crystal; space group; case; method; remark; result
monoclinic Al4N3F3; #5; -1% isotropic strain within the (001) plane; PBE; -; "hole eff. mass (directional harmonic avg.) 1.913 m0; elastic strain energy 3.136 meV per atom; average of the two in-plane principal stresses (tension taken as positive) -3.385 GPa"
SnZnS2; R3m; -; LDA; -; hole eff. mass (directional harmonic avg.) 0.604 m0
tetragonal In2Ga2Al3P7; #119; -; LDA; -; hole eff. mass (directional harmonic avg.) 0.240 m0
MgSnSiO5; Amm2; +1.6% uniaxial strain along [001]; PBE; doubtful; hole eff. mass (directional harmonic avg.) 2.875 m0